Simulation summary

Task: estimate the PBEsol on rescaled r2SCAN geometries result for an isolated [100] nanowire with a diameter of 0.45 nm, made of Pt2Si (space group I4/mmm) (4 atoms per repeat, as Pt2Si2, 300 K, current along the wire) (remark: not checked against measurements).
Answer: ballistic conductance (Fermi level shifted by -0.2 eV) 2.16 G₀, ballistic conductance (Fermi level shifted by -0.1 eV) 1.93 G₀, ballistic conductance (Fermi level shifted by +0.1 eV) 1.97 G₀ and ballistic conductance (Fermi level shifted by +0.2 eV) 2.00 G₀

Q: What does RPBE on rescaled r2SCAN geometries give for an isolated [110] nanowire with a diameter of 1.18 nm, made of Al3Os2 (space group I4/mmm) (35 atoms per repeat, as Al21Os14, 300 K, current along the wire) (remark: not checked against measurements; partly reconstructed from the ideal cut; its moments gain little, and may vanish with more k-points)?
A: The ballistic conductance (Fermi level shifted by -0.2 eV) is 5.97 G₀, the ballistic conductance (Fermi level shifted by -0.1 eV) is 5.19 G₀, the ballistic conductance (Fermi level shifted by +0.1 eV) is 5.21 G₀ and the ballistic conductance (Fermi level shifted by +0.2 eV) is 6.02 G₀.

Task: estimate the RPBE on rescaled r2SCAN geometries result for an isolated [110] nanowire with a diameter of 0.44 nm, made of AlMo3 (space group Pm-3n) (7 atoms per repeat, as Al2Mo5, 300 K, current along the wire) (remark: not checked against measurements; functionals differ widely on its moments).
Answer: ballistic conductance (Fermi level shifted by -0.2 eV) 1.27 G₀, ballistic conductance (Fermi level shifted by -0.1 eV) 0.530 G₀, ballistic conductance (Fermi level shifted by +0.1 eV) 0.858 G₀ and ballistic conductance (Fermi level shifted by +0.2 eV) 1.05 G₀

Task: estimate the PBEsol on rescaled r2SCAN geometries result for an isolated [0001] nanowire with a diameter of 1.02 nm, made of Ta2N (space group P-3m1) (30 atoms per repeat, as Ta20N10, 300 K, current along the wire) (remark: not checked against measurements; functionals differ widely on its moments).
Answer: ballistic conductance 3.16 G₀, ballistic conductance per cross-sectional area 0.302 ×10¹⁵ S/m², ratio to the bulk's ballistic conductance per area 0.332, ratio to the bulk's conductivity (at the same constant relaxation time) 0.0532 and share of the ballistic conductance in the majority spin channel 44 %

Q: What does PBEsol on rescaled r2SCAN geometries give for an isolated [110] nanowire with a diameter of 0.78 nm, made of TaN (space group Fm-3m) (14 atoms per repeat, as Ta7N7, 300 K, current along the wire) (remark: not checked against measurements)?
A: The ballistic conductance (Fermi level shifted by -0.2 eV) is 3.00 G₀, the ballistic conductance (Fermi level shifted by -0.1 eV) is 3.00 G₀, the ballistic conductance (Fermi level shifted by +0.1 eV) is 3.23 G₀ and the ballistic conductance (Fermi level shifted by +0.2 eV) is 3.60 G₀.

Q: What does PBEsol + non-self-consistent spin-orbit coupling on rescaled r2SCAN geometries give for an isolated [111] nanowire with a diameter of 0.87 nm, made of RuSi (space group Pm-3m) (24 atoms per repeat, as Ru12Si12, 300 K, current along the wire) (remark: not checked against measurements)?
A: The ballistic conductance is 6.87 G₀, the ballistic conductance per cross-sectional area is 0.907 ×10¹⁵ S/m², the ratio to the bulk's ballistic conductance per area is 2.09 and the ratio to the bulk's conductivity (at the same constant relaxation time) is 0.694.

Q: What does RPBE on rescaled r2SCAN geometries give for an isolated [110] nanowire with a diameter of 1.35 nm, made of Al2Cu (space group I4/mcm) (84 atoms per repeat, as Al56Cu28, 300 K, current along the wire) (remark: not checked against measurements)?
A: The ballistic conductance (Fermi level shifted by +0.1 eV) is 8.02 G₀ and the ballistic conductance (Fermi level shifted by +0.2 eV) is 6.50 G₀.

Q: What does DFT-r2SCAN give for a free-standing 0.81 nm diameter [100] nanowire of OsSi (space group Pm-3m) (12 atoms per repeat, as Os6Si6, 300 K, current along the wire) (remark: not checked against measurements; magnetic here, unlike the bulk, perhaps spuriously; functionals differ widely on its moments; its moments gain little, and may vanish with more k-points)?
A: The ballistic conductance is 6.52 G₀, the ballistic conductance per cross-sectional area is 0.974 ×10¹⁵ S/m², the ratio to the bulk's ballistic conductance per area is 2.24, the ratio to the bulk's conductivity (at the same constant relaxation time) is 0.719 and the share of the ballistic conductance in the majority spin channel is 44 %.

Q: What does PBEsol on rescaled r2SCAN geometries give for an isolated [0001] nanowire with a diameter of 1 nm, made of Re (space group P63/mmc) (24 atoms per repeat, 300 K, current along the wire) (remark: not checked against measurements)?
A: The ballistic conductance is 10.1 G₀, the ballistic conductance per cross-sectional area is 1.00 ×10¹⁵ S/m², the ratio to the bulk's ballistic conductance per area is 0.652 and the ratio to the bulk's conductivity (at the same constant relaxation time) is 0.411.

Q: What does PBEsol on rescaled r2SCAN geometries give for an isolated [100] nanowire with a diameter of 0.62 nm, made of HfN (space group Fm-3m) (12 atoms per repeat, as Hf6N6, 300 K, current along the wire) (remark: not checked against measurements)?
A: The ballistic conductance (Fermi level shifted by -0.2 eV) is 4.13 G₀, the ballistic conductance (Fermi level shifted by -0.1 eV) is 4.89 G₀, the ballistic conductance (Fermi level shifted by +0.1 eV) is 5.32 G₀ and the ballistic conductance (Fermi level shifted by +0.2 eV) is 5.94 G₀.

Task: estimate the PBEsol on rescaled r2SCAN geometries result for a free-standing 1.94 nm diameter [110] nanowire of CoSi2 (space group Fm-3m) (89 atoms per repeat, as Co30Si59, 300 K, current along the wire) (remark: not checked against measurements).
Answer: ballistic conductance 23.0 G₀, ballistic conductance per cross-sectional area 0.603 ×10¹⁵ S/m², ratio to the bulk's ballistic conductance per area 0.750 and ratio to the bulk's conductivity (at the same constant relaxation time) 0.373

Q: What does RPBE on rescaled r2SCAN geometries give for an isolated [100] nanowire with a diameter of 0.63 nm, made of Ta2Si (space group I4/mcm) (12 atoms per repeat, as Ta8Si4, 300 K, current along the wire) (remark: not checked against measurements; very sensitive to the Fermi level)?
A: The ballistic conductance (Fermi level shifted by -0.2 eV) is 1.75 G₀, the ballistic conductance (Fermi level shifted by -0.1 eV) is 2.13 G₀, the ballistic conductance (Fermi level shifted by +0.1 eV) is 1.42 G₀ and the ballistic conductance (Fermi level shifted by +0.2 eV) is 1.77 G₀.

Q: What does RPBE on rescaled r2SCAN geometries give for an isolated [010] nanowire with a diameter of 0.87 nm, made of PdSi (space group Pnma) (14 atoms per repeat, as Pd7Si7, 300 K, current along the wire) (remark: not checked against measurements)?
A: The ballistic conductance is 3.55 G₀, the ballistic conductance per cross-sectional area is 0.447 ×10¹⁵ S/m², the ratio to the bulk's ballistic conductance per area is 0.921 and the ratio to the bulk's conductivity (at the same constant relaxation time) is 0.504.